Simulation summary

Crystal & Symmetry & Case & Functional & Remark & Result \\
\hline
Mn₃WO₆ & R3̄, no. 148 & neutral manganese self-interstitial, relative to the pure elements, supercell of 40 atoms & r²SCAN+rVV10 & not the ground state; doubtful: it includes the strain energy of another functional's geometry & formation energy E_f 2.09 eV \\
Mg₂Zn₃Al₂ & C2/m, no. 12 & - & DFT-r2SCAN & - & atomic volume 16.7 Å^3/atom \\
VMo4 & R-3m & - & DFT-PBEsol & - & C33 398.3 GPa; C44 142.0 GPa; Poisson's ratio (Voigt–Reuss–Hill average) 0.302; vL (polycrystal) 6.630 km s⁻¹; transverse wave speed cT in a polycrystalline solid 3.530 km s⁻¹; elastic-constant Debye temperature TD 477.9 K \\
BaMg₂AgZn & I4mm, no. 107 & - & optB88-vdW & - & electronic density of states near the Fermi level (within about 0.4 eV) 0.670 states/eV per atom \\
Si₇C & Cm, no. 8 & phosphorus dopant on a carbon site (site 2 of 2), 1 in every 4 substituted & DFT-HSE06 & - & electronic density of states near the Fermi level (within about 0.4 eV) 0.077 states/eV per atom \\
Li₂H₄O₂BrI & Pmm2, no. 25 & neutral vacant hydrogen site (site 1 of 2), relative to the pure elements, supercell of 40 atoms & DFT-HSE06 & - & formation energy E_f 2.39 eV \\
pyrite-type iridium dioxide & - & fluorine dopant on an oxygen site, doped with 6.25% fluorine & optB88-vdW & - & electronic density of states near the Fermi level (within about 0.4 eV) 0.604 states/eV per atom \\
In3Te4 & R-3m & Zn substituting for In (site 1 of 2), 1 in 12 & r²SCAN+D3(BJ) & doubtful & electronic density of states near the Fermi level (within about 0.4 eV) 0.208 states/eV per atom \\
SrBeAsH & P3m1, no. 156 & - & DFT-HSE06 & - & formation enthalpy -0.82 eV per atom \\
Y₆TaNbO₁₄ & C2, no. 5 & - & DFT-PBEsol & - & me* 1.24 m_e \\
Cu₂SbTe₃ & Cc, no. 9 & - & DFT-r2SCAN & - & formation enthalpy -0.04 eV per atom \\
Pb2AlTaO6 & Fm-3m & neutral Pb vacancy, 30-atom cell, from the pure elements & DFT-HSE06 & - & formation energy E_f 4.31 eV \\